DFT results

At the HSE06 level, the barium rhenium chloride BaReCl6 in R-3 shows a calculated band gap of 2.90 eV.